When migration of the O interstitial in Ta$_{4}$N$_{5}$ (tantalum nitride) (I4/m) is calculated with RPBE on rescaled r²SCAN geometries (remark: not checked against measurements), the 3D migration energy barrier E$_{m}$ without zero-point correction is 2.28 eV and the migration energy E$_{m}$ for three-dimensional diffusion including r2SCAN ZPE is 2.25 eV. When migration of the P interstitial in tantalum nitride (P$\bar{6}$m2) (resting state: P_N + kicked-out N) is calculated with PBEsol on rescaled r²SCAN geometries (remark: not checked against measurements; the small cell strains the interstitial, raising its energy; the small cell strains the saddle, raising its energy; a lower path may have been missed), the 3D migration energy barrier E$_{m}$ without zero-point correction is 5.55 eV and the migration energy E$_{m}$ for three-dimensional diffusion including r2SCAN ZPE is 5.53 eV.